First-principles data

With HSE06 on r2SCAN geometries, we obtain for an In atom (bonded to 5 O; 3.54 Å from the defect) at an O vacancy (charge 0; the missing O was bonded to 1 Ga and 3 Zn; nearest metals Ga at 1.4 Å, Zn at 1.7 Å, Zn at 1.8 Å, Zn at 2.5 Å and Zn at 3.5 Å) in amorphous In-Ga-Zn-O (In:Ga:Zn = 1:3:6) (remark: such values missed their lab check, which had only other elements; a learned potential made the glass; the sign means little, as η is near 1) a ¹¹⁵In C_Q of 150 MHz.